Calculated properties

compound	symmetry	functional	G_Hill [GPa]	Young's modulus (Voigt–Reuss–Hill average) [GPa]	νH	isotropic aggregate VP [km/s]	shear sound speed (polycrystalline) [km/s]
Ti2N2O	Cmc21, orthorhombic	DFT-PBEsol	27.97	77.00	0.377	7.035	3.131